DFT results

Task: estimate the RPBE result for fcc Ir bicrystal with an asymmetric 52.2° Σ75 boundary (3 -4 0)∥(2 -11 10) and interstitial C at the boundary (site at rank 1 of 160 in descending stability according to a machine-learned interatomic potential, solute atoms per area 0.9 nm⁻²) (remark: not checked against measurements).
Answer: energy of segregation from the most favorable bulk Ir site (negative for exothermic segregation) -1.58 eV